Computed values

formula; symmetry; system; method; remark; result
monoclinic silicon diphosphate (SiP2O7); P21/c; neutral missing O atom (site 3 of 4), supercell size: 40 atoms, reference: pure elements; DFT-r2SCAN; -; formation energy 4.73 eV
rhombohedral AISe (AgInSe2); R-3m; Cu substitutional on Ag, substituted fraction x = 1/7; DFT-PBEsol; -; "unit cell dimension a 3.932 Å; length of lattice vector c 19.16 Å; average bond length at the dopant site (6 nearest neighbors) 2.662 Å; volume change per atom -1.345 %"
monoclinic CaMnF6; C2/m; -; DFT-HSE06; -; total magnetic moment per atom 0.38 μB per atom
cubic RhPtNiGa(110) surface; F-43m; 6.3 Å slab; DFT-PBEsol; -; "average distance from each atom to its closest neighbor 2.526 Å; z_max − z_min of the slab's atomic positions 4.367 Å; shortest nearest-neighbor distance 2.470 Å"
LaSc3Zn4; P4/mmm; neutral La interstitial, 32-atom cell; MS-PBEl; -; DOS within ~0.4 eV of E_F 0.809 states/eV per atom
Ba3Ta2CrO9; P-3m1; -; DFT-PBEsol; -; volume per atom 13.0 A^3/atom
monoclinic barium tungsten oxide (BaWO4); C2/c; Ge substitutional on W, substituted fraction x = 1/4; DFT-r2SCAN; -; substitution energy E_sub 7.39 eV
orthorhombic barium vanadium trisulfide (BaVS3); C2221; (110) surface plane, 22.9 Å slab; r²SCAN+D3(BJ); -; EA 3.39 eV
Zr5Ni2; P-1; neutral Ni-on-Zr antisite (site 3 of 3), 28-atom cell; OFR2; -; DOS within ~0.4 eV of E_F 1.127 states/eV per atom
ordered PtS1.5Se0.5; -; vanadium substitutional on Pt (site 3 of 3) in a sheet, substituted fraction x = 1/12; DFT-PBEsol; -; "M_tot per cell 1 Bohr magnetons; largest local spin magnetic moment μ_spin 1.002 Bohr magnetons"
Sb2SSeI2; Pm; sheet, 1 layer; PBEsol+D3(BJ); -; average electron effective mass 0.32 m₀
V2W3N5; P-6m2; neutral V-on-W antisite (site 2 of 2), 40-atom cell, from the pure elements; DFT-PBEsol; -; formation energy -2.58 eV
orthorhombic InGa4Te7; Pmn21; neutral missing Te atom (site 3 of 4), periodic cell with 24 atoms; DFT-r2SCAN; -; "average outward displacement of the defect's nearest neighbors -0.433 Å; maximum displacement of a host atom from its unrelaxed position 1.110 Å"
Hf6Sn2Ge; -; (10-10)-cut slab, film thickness ~13 Å, plane indexed on the ordered lattice, Pb replacing the outermost Sn atoms; HISS; -; calculated bandgap energy 0.00 eV
tetragonal HfTi2Si2(101) surface; P4/mbm; 6.0 Å slab; r²SCAN+SOC; -; work function φ 3.57 eV
Mg2Cd2HgS5; Cm; (010) surface, 4.1 Å film; HISS; -; calculated bandgap energy 3.78 eV
Zr3Pt3ZnAl2; -; (010)-cut slab, t_film ≈ 12 Å, surface ∥ parent {10-10}_hex; HISS+SOC; -; calculated bandgap energy 0.00 eV
V2NAs; P63/mmc; -; r²SCAN+D3(BJ); -; DOS within ~0.4 eV of E_F 0.744 states/eV per atom
monoclinic Sn5HgSe6; C2/m; neutral missing Sn atom (site 3 of 3), periodic cell with 36 atoms; DFT-PBEsol; -; DOS within ~0.4 eV of E_F 0.340 states/eV per atom
rhombohedral AgIn3Sn2S8; R3m; Br substitutional on S (next to 1 Ag, 2 In and 1 Sn), substituted fraction x = 1/16; DFT-r2SCAN; -; "unit cell dimension a 7.773 Å; length of lattice vector c 19.84 Å; average bond length at the dopant site (4 nearest neighbors) 3.007 Å; volume change per atom 3.060 %"
Ca3Mg2Al7; -; (100)-cut slab, around 14 Å in thickness, indices relative to the ordered structure's axes; DFT-PBEsol; doubtful: a label or description may not fit the structure that was computed; thickness between the outermost atoms 12.70 Å
orthorhombic Y6Rh5Ga; Immm; -; MACE-MPA-0 (machine-learned potential); -; volume per atom 20.8 A^3/atom
tetragonal InAl8; I4/mmm; -; SevenNet-0 (machine-learned potential); -; "second-order elastic constant C44 7.69 GPa; ν (Hill average) 0.443; speed of sound (longitudinal, polycrystalline) 4.504 km s⁻¹; shear sound speed (polycrystalline) 1.439 km s⁻¹; Debye temperature derived from elastic moduli 187.3 K"
triclinic ordered ReS0.5Te1.5; P-1; isolated sheet, N = 2 layers; rVV10; -; average electron effective mass 1.50 m₀